formula, space group, case, expt., theory, remark, result
beta-disodium disulfide, P6_3/mmc, -, "a = 4.494, c = 10.228 Å (β, Li2O2 type, X-ray diffraction), density = 2.05 g/cm³ (β, Li2O2 type)", DFT-PBEsol, -, unit-cell edge length a 4.461 Å; lattice parameter c 10.07 Å; theoretical density 2.107 g/cm3; mean nearest-neighbour (NN) spacing 2.515 Å
Cd4Te3S, Cm, -, -, r2SCAN+rVV10, -, harmonic mean of the directional hole effective masses 0.247 m0
CaSrSn2O6, P4/mmm, 8 GPa, -, PET-OMAD-S (machine-learned potential), without LO-TO splitting, maximum zone-center phonon frequency (no LO-TO splitting) 867 cm-1
Mn2Ni3Au3, P-4m2, -, -, MACE-MPA-0 (machine-learned potential), without LO-TO splitting, maximum zone-center phonon frequency (no LO-TO splitting) 228 cm-1
FeCu3, P4/mmm, -, -, DFT-PBE, -, net spin moment 0.00 μB per atom
Cu2SiP2, Pmmm, 5 GPa, -, DFT-PBE, -, average volume per atom 14.7 Å³ per atom
Ir2Pd, I4/mmm, (001) plane strained biaxially by -1.6%, -, SCAN, -, density of states N(E) averaged over approximately E_F ± 0.2 eV 1.087 states/eV per atom; average Fermi velocity 4.408 10⁵ m/s; average in-plane stress (tensile positive) -8.772 GPa
In3GaO6, R3, -, -, DFT-HSE06, -, calculated energy band gap 2.69 eV